Simulation summary

According to r²SCAN molecular dynamics, one impact of a neutral 25 eV Ne atom on Si₃N₄ (amorphous, rearranged, with NH₂ and NH) (incident along the normal, on a line that passes 1.12 Å from N 4.2 Å below the top and 0.41 Å from Si 5.2 Å below the top, slab at 0 K, depths below the host's highest atom, negative above it) (remark: one trajectory, not a mean; a learned potential made the glass) has an E_kin of the slab at 147.4 fs of 8.09 eV, an E_kin of the slab at 187.9 fs of 6.78 eV and an E_kin of the slab at 228.4 fs of 5.21 eV. At the PW6B95-D3(BJ)//ωB97X-D3(BJ) level, the gas-phase adduct of YCl₃ with SiH₃N(CH₃)₂ preceding ligand exchange to Y(N(CH₃)₂)Cl₂ and SiH₃Cl (singlet) (remark: not checked against measurements) shows an enthalpy minus the summed enthalpies of the isolated reactants, all at 298 K of -139.2 kJ mol⁻¹. According to r²SCAN+rVV10, the reaction 2 N(surface) + 3/2 O2(g) → 3 O(surface) + N2(g) on initially bare GaN(10-10), after replacing 2 N by 3 O at 4.1 places per nm² (0.99 nm² cell) (remark: not checked against measurements) has an integral reaction energy at this coverage, averaged from zero coverage of -8.48 eV. According to B3LYP-D4/C-PCM with no outer waters, aqueous [BiBr(H2O)7]²⁺ (dodecahedral, singlet) has a Bi–Br bond distance of 2.789 Å, a shortest Bi–OH2 bond length of 2.508 Å and a length of the longest bismuth–water bond of 2.676 Å.